4H-SiC (P63mc) with P on 2.08% of the Si sites (1.0×10²¹ cm⁻³), periodic array of neutral dopants, site beside 4 C (quasi-cubic), at the undoped r2SCAN lattice, site symmetry 3m, no spin-orbit coupling | LAK on r2SCAN geometries (remark: not checked against measurements; another form is close in energy, and other methods may prefer it) | EF relative to the CB edge (undoped host, equal number of excess electrons, jellium countercharge) 0.326 eV
SiC (polytype 4H, P63mc) with 7.6×10²⁰ cm⁻³ of As impurities at 1.56% occupancy of the C sublattice, periodic array of neutral dopants, site beside 4 Si (hexagonal), at the undoped r2SCAN lattice, site symmetry 3m, no spin-orbit coupling | LAK on r2SCAN geometries (remark: not checked against measurements; another form is close in energy, and other methods may prefer it) | Fermi energy measured from the bottom of the conduction band for rigid filling of the undoped host bands with as many electrons 0.284 eV | g(EF) of the undoped host in the rigid-band model at equal electron concentration 5.8e+21 per eV per cm³
ZnO (P63mc) with B on 2.78% of the Zn sites (1.2×10²¹ cm⁻³), periodic array of neutral dopants, at the undoped r2SCAN lattice, no spin-orbit coupling | HSE06 on r2SCAN geometries (remark: not checked against measurements) | EF relative to the CB edge (undoped host, equal number of excess electrons, jellium countercharge) 1.214 eV
3C-SiC (F-43m) with Bi on 3.7% of the C sites (1.8×10²¹ cm⁻³), periodic array of neutral dopants, at the undoped r2SCAN lattice, no spin-orbit coupling | r²SCAN (remark: not checked against measurements) | Fermi energy measured from the bottom of the conduction band for rigid filling of the undoped host bands with as many electrons 0.711 eV | g(EF) of the undoped host in the rigid-band model at equal electron concentration 4.3e+21 per eV per cm³
P-doped Si₃Ge (P-4m2) with 12.5% of the Ge sites substituted (1.5×10²¹ cm⁻³), ordered alloy, periodic array of neutral dopants, at the undoped r2SCAN lattice, no spin-orbit coupling | HSE06 on r2SCAN geometries (remark: not checked against measurements; the sampled k-points may miss some valleys) | EF relative to the CB edge (undoped host, equal number of excess electrons, jellium countercharge) 0.549 eV
In₂O₃:F (Ia-3, 4.17% of O sites, [F] = 1.9×10²¹ cm⁻³), periodic array of neutral dopants, at the undoped r2SCAN lattice, no spin-orbit coupling | r²SCAN (remark: not checked against measurements) | Fermi energy measured from the bottom of the conduction band for rigid filling of the undoped host bands with as many electrons 1.691 eV | g(EF) of the undoped host in the rigid-band model at equal electron concentration 2.4e+21 per eV per cm³
niobium-doped SnO₂ (P42/mnm) with [Nb_Sn] = 5.7×10²⁰ cm⁻³ (2.08% of that sublattice), periodic array of neutral dopants, at the undoped r2SCAN lattice, no spin-orbit coupling | TASK on r2SCAN geometries (remark: not checked against measurements; dopant states pin the Fermi level, so the carrier count is an estimate) | Fermi energy measured from the bottom of the conduction band for rigid filling of the undoped host bands with as many electrons 0.674 eV | g(EF) of the undoped host in the rigid-band model at equal electron concentration 1e+21 per eV per cm³
bulk ZnO (P63mc) in which indium occupies 2.78% of the zinc positions (impurity density 1.2×10²¹ cm⁻³), periodic array of neutral dopants, at the undoped r2SCAN lattice, no spin-orbit coupling | LAK on r2SCAN geometries (remark: not checked against measurements) | Fermi energy EF above the conduction-band minimum (CBM) 1.152 eV
Ge (Fd-3m) substitutionally doped with 1.4×10²¹ cm⁻³ As (3.12 at.%), periodic array of neutral dopants, at the undoped r2SCAN lattice, no spin-orbit coupling, conduction band edge taken at L | LAK on r2SCAN geometries (remark: not checked against measurements) | Fermi energy measured from the bottom of the conduction band for rigid filling of the undoped host bands with as many electrons 0.487 eV | g(EF) of the undoped host in the rigid-band model at equal electron concentration 7.5e+21 per eV per cm³
Ge-doped InGaZnO₄ (R3m, 25% of In sites substituted, 3.1×10²¹ cm⁻³), crystal with Ga and Zn in separate layers, periodic array of neutral dopants, at the undoped r2SCAN lattice, no spin-orbit coupling | r²SCAN (remark: not checked against measurements) | EF relative to the CB edge (undoped host, equal number of excess electrons, jellium countercharge) 1.997 eV
Si (Fd-3m) with As on 1.85% of the Si sites (9.2×10²⁰ cm⁻³), periodic array of neutral dopants, at the undoped r2SCAN lattice, no spin-orbit coupling | HSE06 on r2SCAN geometries (remark: not checked against measurements) | EF relative to the CB edge (undoped host, equal number of excess electrons, jellium countercharge) 0.269 eV
ZnO (P63mc) with Zr on 2.78% of the Zn sites (1.2×10²¹ cm⁻³), periodic array of neutral dopants, at the undoped r2SCAN lattice, no spin-orbit coupling | HSE06 on r2SCAN geometries (remark: not checked against measurements) | Fermi energy measured from the bottom of the conduction band for rigid filling of the undoped host bands with as many electrons 1.663 eV | g(EF) of the undoped host in the rigid-band model at equal electron concentration 2.9e+21 per eV per cm³
bulk ZnO (P63mc) in which silicon occupies 6.25% of the zinc positions (impurity density 2.6×10²¹ cm⁻³), periodic array of neutral dopants, at the undoped r2SCAN lattice, no spin-orbit coupling | r²SCAN (remark: not checked against measurements) | EF relative to the CB edge (undoped host, equal number of excess electrons, jellium countercharge) 2.436 eV
monoclinic β polymorph of Ga₂O₃ (C2/m) with O-site F doping (site fraction 5.56%, dopant density 3.2×10²¹/cm³), periodic array of neutral dopants, site beside 3 Ga (1 of them tetrahedral), at the undoped r2SCAN lattice, site symmetry m, no spin-orbit coupling | LAK on r2SCAN geometries (remark: not checked against measurements; another form is close in energy, and other methods may prefer it) | Fermi energy measured from the bottom of the conduction band for rigid filling of the undoped host bands with as many electrons 1.880 eV | g(EF) of the undoped host in the rigid-band model at equal electron concentration 3.6e+21 per eV per cm³
arsenic-doped germanium (Fd-3m) with a substitutional dopant concentration of 3.4×10²⁰ cm⁻³ (0.781 at.%), periodic array of neutral dopants, at the undoped r2SCAN lattice, no spin-orbit coupling, conduction band edge taken at L | LAK on r2SCAN geometries (remark: not checked against measurements) | Fermi energy measured from the bottom of the conduction band for rigid filling of the undoped host bands with as many electrons 0.271 eV | g(EF) of the undoped host in the rigid-band model at equal electron concentration 2.1e+21 per eV per cm³
crystalline GaAs (F-43m) containing 6.25 Te_As impurities per hundred As sites (1.4×10²¹ cm⁻³), periodic array of neutral dopants, at the undoped r2SCAN lattice, no spin-orbit coupling | LAK on r2SCAN geometries (remark: not checked against measurements; the sampled k-points may miss some valleys) | EF relative to the CB edge (undoped host, equal number of excess electrons, jellium countercharge) 0.697 eV
InAs (F-43m) with Ge replacing 3.7% of the In atoms (6.6×10²⁰ cm⁻³), periodic array of neutral dopants, at the undoped r2SCAN+rVV10 lattice, no spin-orbit coupling | r²SCAN (remark: not checked against measurements) | Fermi energy measured from the bottom of the conduction band for rigid filling of the undoped host bands with as many electrons 1.344 eV | g(EF) of the undoped host in the rigid-band model at equal electron concentration 3.5e+21 per eV per cm³
bulk ZnO (P63mc) in which gallium occupies 2.78% of the zinc positions (impurity density 1.2×10²¹ cm⁻³), periodic array of neutral dopants, at the undoped r2SCAN lattice, no spin-orbit coupling | LAK on r2SCAN geometries (remark: not checked against measurements) | EF relative to the CB edge (undoped host, equal number of excess electrons, jellium countercharge) 1.185 eV
4H-SiC (P63mc) with a substitutional N concentration of 1.3×10²¹/cm³ (2.78% of C lattice sites), periodic array of neutral dopants, site beside 4 Si (hexagonal), at the undoped r2SCAN lattice, site symmetry 3m, no spin-orbit coupling | r²SCAN (remark: not checked against measurements; another form is close in energy, and other methods may prefer it) | Fermi energy measured from the bottom of the conduction band for rigid filling of the undoped host bands with as many electrons 0.378 eV | g(EF) of the undoped host in the rigid-band model at equal electron concentration 7.7e+21 per eV per cm³
Hf-doped InGaZnO₄ (R3m, 25% of Zn sites substituted, 3.1×10²¹ cm⁻³), crystal with Ga and Zn in separate layers, periodic array of neutral dopants, at the undoped r2SCAN lattice, no spin-orbit coupling | LAK on r2SCAN geometries (remark: not checked against measurements; the Fermi level is uncertain) | Fermi energy EF above the conduction-band minimum (CBM) 2.517 eV
3C-SiC (F-43m) with Sb on 6.25% of the C sites (3.0×10²¹ cm⁻³), periodic array of neutral dopants, at the undoped r2SCAN lattice, no spin-orbit coupling | TASK on r2SCAN geometries (remark: not checked against measurements) | EF relative to the CB edge (undoped host, equal number of excess electrons, jellium countercharge) 1.040 eV
monoclinic β polymorph of Ga₂O₃ (C2/m) with O-site Br doping (site fraction 2.78%, dopant density 1.6×10²¹/cm³), periodic array of neutral dopants, site beside 3 Ga (1 of them tetrahedral), at the undoped r2SCAN lattice, no spin-orbit coupling | LAK on r2SCAN geometries (remark: not checked against measurements; forms that distort the whole host were lower) | Fermi energy EF above the conduction-band minimum (CBM) 1.335 eV
crystalline InGaZnO₄ (R3m) containing 7.7×10²⁰ cm⁻³ of substitutional Ge on 6.25% of the Zn positions, crystal with Ga and Zn in separate layers, periodic array of neutral dopants, at the undoped r2SCAN lattice, no spin-orbit coupling | r²SCAN (remark: not checked against measurements) | Fermi energy EF above the conduction-band minimum (CBM) 1.423 eV
crystalline GaAs (F-43m) containing 6.25 S_As impurities per hundred As sites (1.4×10²¹ cm⁻³), periodic array of neutral dopants, at the undoped r2SCAN lattice, no spin-orbit coupling | HSE06 on r2SCAN geometries (remark: not checked against measurements) | Fermi energy measured from the bottom of the conduction band for rigid filling of the undoped host bands with as many electrons 0.851 eV | g(EF) of the undoped host in the rigid-band model at equal electron concentration 7.5e+21 per eV per cm³
InAs (F-43m) with S on 6.25% of the As sites (1.1×10²¹ cm⁻³), periodic array of neutral dopants, at the undoped r2SCAN+rVV10 lattice, no spin-orbit coupling | LAK on r2SCAN geometries (remark: not checked against measurements; the sampled k-points may miss some valleys) | EF relative to the CB edge (undoped host, equal number of excess electrons, jellium countercharge) 1.318 eV
InP (F-43m) with S on 3.12% of the P sites (6.1×10²⁰ cm⁻³), periodic array of neutral dopants, at the undoped r2SCAN+rVV10 lattice, no spin-orbit coupling | LAK on r2SCAN geometries (remark: not checked against measurements; the sampled k-points may miss some valleys) | EF relative to the CB edge (undoped host, equal number of excess electrons, jellium countercharge) 0.817 eV
antimony-doped silicon (Fd-3m) with a substitutional dopant concentration of 3.9×10²⁰ cm⁻³ (0.781 at.%), periodic array of neutral dopants, at the undoped r2SCAN lattice, no spin-orbit coupling | HSE06 on r2SCAN geometries (remark: not checked against measurements) | Fermi energy EF above the conduction-band minimum (CBM) 0.164 eV
3C-SiC (F-43m) with As on 1.56% of the Si sites (7.6×10²⁰ cm⁻³), periodic array of neutral dopants, at the undoped r2SCAN lattice, no spin-orbit coupling | LAK on r2SCAN geometries (remark: not checked against measurements) | Fermi energy measured from the bottom of the conduction band for rigid filling of the undoped host bands with as many electrons 0.410 eV | g(EF) of the undoped host in the rigid-band model at equal electron concentration 3e+21 per eV per cm³
3C-SiC crystal (F-43m) with 1.8×10²¹ phosphorus atoms per cubic centimeter incorporated on 3.7% of its carbon sites, periodic array of neutral dopants, at the undoped r2SCAN lattice, no spin-orbit coupling | LAK on r2SCAN geometries (remark: not checked against measurements) | EF relative to the CB edge (undoped host, equal number of excess electrons, jellium countercharge) 0.699 eV
arsenic-doped silicon (Fd-3m) with a substitutional dopant concentration of 7.7×10²⁰ cm⁻³ (1.56 at.%), periodic array of neutral dopants, at the undoped r2SCAN lattice, no spin-orbit coupling | LAK on r2SCAN geometries (remark: not checked against measurements) | Fermi energy EF above the conduction-band minimum (CBM) 0.218 eV
F-doped In₂O₃ (Ia-3, 9.5×10²⁰ cm⁻³, 2.08% of O sites substituted), periodic array of neutral dopants, at the undoped r2SCAN lattice, no spin-orbit coupling | r²SCAN (remark: not checked against measurements) | EF relative to the CB edge (undoped host, equal number of excess electrons, jellium countercharge) 1.212 eV
bulk ZnO (P63mc) in which aluminum occupies 6.25% of the zinc positions (impurity density 2.6×10²¹ cm⁻³), periodic array of neutral dopants, at the undoped r2SCAN lattice, no spin-orbit coupling | LAK on r2SCAN geometries (remark: not checked against measurements) | Fermi energy measured from the bottom of the conduction band for rigid filling of the undoped host bands with as many electrons 1.737 eV | g(EF) of the undoped host in the rigid-band model at equal electron concentration 3.3e+21 per eV per cm³